Simulation summary

compound; case; functional; remark; result
c-HfO2 (100) slab in vacuum (Fm-3m, 4 cation layers); bare; PBEsol on r²SCAN+rVV10 geometries; "not checked against measurements; the film left that phase as it relaxed, and what it became depends on the search"; "surface excess energy per unit area relative to the parent crystal, averaged over both sides 1.167 J m-2; energy above the bulk monoclinic (P21/c) polymorph 665.8 meV per cation; vacuum-level difference ΔE_vac between the two sides (absolute value) 0.00 eV"
unsupported 5-cation-layer (101) slab cleaved from ferroelectric o-ZrO2 (Pca21); polar axis c, bare, faces named by its polarization as cut; PBEsol on r²SCAN+rVV10 geometries; "not checked against measurements; the film left that phase as it relaxed, and what it became depends on the search"; "surface excess energy per unit area relative to the parent crystal, averaged over both sides 1.614 J m-2; energy above the bulk monoclinic (P21/c) polymorph 799.5 meV per cation; electron potential energy in vacuum outside the positive polar surface minus that outside the negative one 0.00 eV"